I in place of one Cu atom in the top plane of the Cu(111) surface (I relaxes off the site) was studied in r²SCAN+rVV10 on rescaled rev-vdW-DF2 geometries (remark: the same calculation in rev-vdW-DF2 missed its lab check on pure metals), where its incorporation energy of I in place of Cu (I supplied by gaseous HI minus ½ H2, displaced atom going to crystalline Cu) equals -1.31 eV and its segregation energy relative to the equivalent site 4.1 Å below the surface (negative if this site is favored) equals -4.21 eV.
Within B2GP-PLYP-D3(BJ)//ωB97X-D3(BJ), the gas-phase dissociative ionization e⁻ + MoCpCl2 → MoCpCl + Cl⁺ + 2 e⁻ (remark: not checked against measurements) is found to have a thermochemical threshold at 0 K of 16.67 eV.
Within r²SCAN+rVV10, wurtzite-type Al0.75Sc0.25N with boron substituted on 8.33% of the cation sites ((0001) film, 0% epitaxial strain, one Al32Sc12B4N48 SQS supercell) (remark: this method missed its lab check) is found to have a kt² of 16.1 %.
V_O+NH near the interface of amorphous Al2O3 on amorphous In3GaZn2O8 (in the amorphous In3GaZn2O8, 0.4 Å away from interface 1) was studied in HSE06 (remark: one site in one model), where its M_tot (spin) for charge state +2 equals 0.00 Bohr magnetons.
Within r2SCAN, an In atom (neighbours O at 2.06, 2.10, 2.12, 2.14 and 2.21 Å; nearest metal Ga at 3.08 Å; 5.08 Å from the defect) at an O vacancy (charge +1; the missing O was bonded to 1 In, 1 Ga and 2 Zn; nearest metals Ga at 1.7 Å, In at 2.4 Å, Zn at 2.4 Å, Zn at 2.9 Å and Zn at 3.4 Å) in a-InGaZnO4 obtained at a quenching rate of 270 K ps⁻¹ (remark: a learned potential made the glass; the structure isn't a minimum in HSE06; this form is never the stable one in HSE06) is found to have a Ns↑ − Ns↓ in the atom's PAW sphere of 0.002 electrons, an on-site p spin magnetisation within the PAW radius of 0.001 electrons and a l = 2 spin population in the atom's PAW augmentation sphere of 0.001 electrons.
an N vacancy near the interface of SiO2 on GaN(1-100) (4.4 Å into the GaN from interface 2, at a site bonded to 4 Ga) was studied in r2SCAN (remark: one site in one model; the same calculation in HSE06 missed its lab check), where its trap energy ET − EV for the +1/0 transition, with respect to the GaN valence band equals 2.31 eV.
Within r²SCAN on r²SCAN+rVV10 geometries, one CO molecule in amorphous SiO2 of low density (at one cell's bottleneck, in a ring of 8 Si and 8 O atoms, centred 2.76 Å from the nearest atom of the undisturbed glass, closest contact C to O 2.85 Å) (remark: not checked against measurements; the glass is a bond-switching model) is found to have a permeation activation energy EP (maximum along the most favorable pathway through the glass, measured from the free gas) of 0.07 eV and a diffusion activation energy ED (maximum along the most favourable pathway through the glass, measured from the most stable site) of 0.19 eV.
polar orthorhombic HfO2 (space group 29) with cation-site In at 6.25% and compensating O vacancies on 1.56% of the O sublattice (zero stress, single Hf30In2O63 SQS, homogeneous polarization switching via Pbcm, O ions crossing the cation planes) was studied in LDA (remark: not checked against measurements), where its polarization reversal barrier equals 178.5 meV per formula unit, its reaction energy of polarization switching, E_final − E_initial, without dopant rearrangement equals 12.5 meV per formula unit and its Ps along c (ΔP/2) equals 67.8 μC/cm2.
Within r2SCAN, wurtzite-structure AlN alloyed with La at 25% cation-site occupancy, La atoms filling entire columns along c (relaxed lattice, Al36La12N48 simulation cell) is found to have a low-frequency dielectric constant for E ⊥ c, clamped cell of 13.69 and a static relative permittivity εr along c at constant strain of 14.16.
A Ga atom (bonded to 4 O; 2.86 Å from the defect) at interstitial H (charge -1; as H on metal; nearest metals Ga at 1.5 Å, Ga at 2.6 Å, Ga at 2.9 Å, In at 2.9 Å and In at 3.3 Å) in amorphous In-Ga-O with In:Ga = 2:1 was studied in r2SCAN (remark: such values missed their lab check; a learned potential made the glass; usually not the lowest form at this charge; includes a lasting rearrangement of the glass; the sign means little, as η is near 1), where its ⁷¹Ga quadrupole coupling C_Q (eQV_zz/h) equals 14.1 MHz and its electric field gradient asymmetry parameter equals 1.
Within transition-state theory on optB88-vdW//r²SCAN+rVV10, 1,3-diisopropylimidazol-2-ylidene adsorbed on W(110) (clean surface) (A = 1.13 nm² per cell) (remark: not checked against measurements) is found to have an Arrhenius activation energy of molecular desorption at 250 °C of 3.39 eV, a base-10 logarithm of the rate constant for desorption of the intact molecule in s⁻¹ at 150 °C of -20.4, a base-10 logarithm of the rate constant for desorption of the intact molecule in s⁻¹ at 250 °C of -12.7, a base-10 logarithm of the rate constant for desorption of the intact molecule in s⁻¹ at 350 °C of -7.4 and a base-10 logarithm of the rate constant for desorption of the intact molecule in s⁻¹ at 450 °C of -3.7.
The removal of one surface atom as HfF4(g) on hydroxylated monoclinic HfO2(-111), with 2.3 terminal OH and 2.3 bridging OH per nm², after adsorbing 6.1 HF per nm² (1.31 nm² cell) was studied in r²SCAN+rVV10 (remark: not checked against measurements; a rebuilt layer, which a real surface needn't reach; an upper bound), where its ΔE_rem (minimum over sites found, any ligands supplied by the surface) equals 6.66 eV.